{"compound": "monoclinic WPbCa2O6", "space_group": "#12", "method": "OFR2", "remark": "doubtful: the cell and its end members may not have kept one structure", "energy of mixing ΔE_mix (reference states: Ca3WO6 and Pb3WO6, both in space group C2/m) [meV/atom]": 58.10}
{"compound": "monoclinic WPb2CaO6", "space_group": "#12", "method": "r2SCAN+rVV10", "remark": "doubtful: the cell and its end members may not have kept one structure", "energy of mixing ΔE_mix (reference states: Ca3WO6 and Pb3WO6, both in space group C2/m) [meV/atom]": -49.69}